At the LAK on r2SCAN geometries level, a Ga atom (bonded to 4 O; 2.84 Å from the defect) at interstitial H (charge -1; as a hydroxyl; nearest metals In at 2.6 Å, In at 2.6 Å, Zn at 2.7 Å, In at 2.8 Å and In at 2.8 Å) in amorphous indium gallium zinc oxide with an atomic ratio of In:Ga:Zn = 4:1:1 (remark: such values missed their lab check; a learned potential made the glass; metals trap two of the electrons, and in HSE06 such forms are almost never as stable as charge +1) shows a C_Q(⁷¹Ga) of 10.5 MHz.

At the HSE06 on r2SCAN geometries level, a Ga atom (bonded to 5 O; 3.29 Å from the defect) at an O vacancy (charge 0; the missing O was bonded to 2 In and 1 Zn; nearest metals In at 1.8 Å, Zn at 2.2 Å, In at 2.5 Å, Ga at 3.3 Å and In at 3.6 Å) in amorphous InGaZnO4 of low density (4.75 g/cm³) (remark: such values missed their lab check; a learned potential made the glass; includes a lasting rearrangement of the glass) shows a C_Q(⁷¹Ga) of 12.7 MHz.

According to LAK on r2SCAN geometries, a Ga atom (bonded to 5 O; 3.11 Å from the defect) at an O vacancy holding one H (charge +1; as H on metal; the missing O was bonded to 3 Ga; nearest metals Ga at 1.7 Å, Ga at 1.9 Å, Ga at 2.0 Å, Zn at 3.5 Å and Zn at 3.5 Å) in amorphous indium gallium zinc oxide with an atomic ratio of In:Ga:Zn = 1:3:2 (remark: such values missed their lab check; a learned potential made the glass) has a C_Q(⁷¹Ga) of 31.8 MHz.

At the LAK on r2SCAN geometries level, a Ga atom (neighbours O at 1.82, 1.84, 1.89 and 1.91 Å; nearest metal Ga at 3.24 Å; 2.31 Å from the defect) at interstitial H (charge +1; as a hydroxyl; nearest metals Ga at 2.2 Å, Ga at 2.3 Å, Ga at 2.6 Å, Ga at 2.8 Å and Ga at 3.4 Å) in a-GaZnO (Ga:Zn = 2:1) (remark: such values missed their lab check; a learned potential made the glass) shows a C_Q(⁷¹Ga) of -19.6 MHz and a ηQ of 0.54.

According to DFT-r2SCAN, a Ga atom (bonded to 5 O; to 4 O without the defect; 2.66 Å from the defect) at interstitial H (charge -1; as a hydroxyl; nearest metals Zn at 2.3 Å, Zn at 2.4 Å, Ga at 2.7 Å, Zn at 2.7 Å and Ga at 2.7 Å) in amorphous indium gallium zinc oxide with an atomic ratio of In:Ga:Zn = 2:2:1 (remark: such values missed their lab check; a learned potential made the glass; the structure isn't a minimum in HSE06; metals trap two of the electrons, and in HSE06 such forms are almost never as stable as charge +1) has a C_Q(⁷¹Ga) of -10.8 MHz and a ηQ of 0.45.

According to HSE06 on r2SCAN geometries, a Ga atom (bonded to 5 O; to 4 O without the defect; 3.95 Å from the defect) at an O vacancy (charge 0; the missing O was bonded to 3 Ga; nearest metals Ga at 1.5 Å, Ga at 1.7 Å, Ga at 2.2 Å, Ga at 3.3 Å and Ga at 3.5 Å) in a-Ga₂O₃ (remark: such values missed their lab check; a learned potential made the glass) has a C_Q(⁷¹Ga) of 11.1 MHz.

At the LAK on r2SCAN geometries level, a Ga atom (bonded to 4 O; 3.37 Å from the defect) at interstitial H (charge +1; as a hydroxyl; nearest metals Zn at 2.5 Å, In at 2.6 Å, Ga at 2.6 Å, In at 3.3 Å and Ga at 3.4 Å) in amorphous indium gallium zinc oxide with an atomic ratio of In:Ga:Zn = 4:2:3 (remark: such values missed their lab check; a learned potential made the glass; includes a lasting rearrangement of the glass) shows a C_Q(⁷¹Ga) of -21.6 MHz.

According to HSE06 on r2SCAN geometries, a Ga atom (bonded to 4 O; 3.18 Å from the defect) (the higher in coupling of 2 such) at interstitial H (charge +1; as a hydroxyl; nearest metals Zn at 2.5 Å, Zn at 2.5 Å, Zn at 2.5 Å, Ga at 3.2 Å and Ga at 3.2 Å) in amorphous In-Ga-Zn oxide (In:Ga:Zn = 1:2:1) (remark: such values missed their lab check; a learned potential made the glass) has a C_Q(⁷¹Ga) of 14.4 MHz.

According to DFT-r2SCAN, a Ga atom (with a share of the trapped electrons; neighbours O at 1.88, 1.88 and 1.94 Å; nearest metal Ga at 2.58 Å; 1.59 Å from the defect) at an O vacancy (charge 0; the missing O was bonded to 1 In and 2 Ga; nearest metals Ga at 1.5 Å, Ga at 1.6 Å, In at 2.3 Å, In at 3.5 Å and Ga at 3.6 Å) in a-InGaO (In:Ga = 1:1) (remark: such values missed their lab check; a learned potential made the glass; includes a lasting rearrangement of the glass) has a C_Q(⁷¹Ga) of 22.3 MHz and a ηQ of 0.41.

At the DFT-r2SCAN level, a Ga atom (bonded to 4 O; 3.75 Å from the defect) at an O vacancy holding one H (charge -1; as H on metal; the missing O was bonded to 2 Ga and 1 Zn; nearest metals In at 1.8 Å, Zn at 2.1 Å, Ga at 2.7 Å, In at 3.0 Å and Ga at 3.1 Å) in amorphous indium gallium zinc oxide with an atomic ratio of In:Ga:Zn = 1:1:2 (remark: such values missed their lab check; a learned potential made the glass; it may ionize in a larger cell; metals trap two of the electrons, and in HSE06 such forms are almost never as stable as charge +1; the sign means little, as η is near 1) shows a C_Q(⁷¹Ga) of 16.8 MHz and a ηQ of 0.92.

According to HSE06 on r2SCAN geometries, a Ga atom (bonded to 4 O at 1.82 to 1.85 Å) in amorphous indium gallium zinc oxide with an atomic ratio of In:Ga:Zn = 2:1:1 (defect-free quenched configuration #4) (remark: such values missed their lab check; a learned potential made the glass) has a C_Q(⁷¹Ga) of -7.8 MHz.

According to DFT-r2SCAN, a Ga atom (bonded to 5 O; 3.86 Å from the defect) at interstitial H (charge -1; as a hydroxyl; nearest metals Ga at 2.4 Å, Ga at 2.4 Å, Ga at 2.5 Å, In at 2.7 Å and In at 2.9 Å) in amorphous In-Ga-Zn oxide (In:Ga:Zn = 1:4:1) (remark: such values missed their lab check; a learned potential made the glass; metals trap two of the electrons, and in HSE06 such forms are almost never as stable as charge +1; includes a lasting rearrangement of the glass) has a C_Q(⁷¹Ga) of 9.7 MHz and a ηQ of 0.54.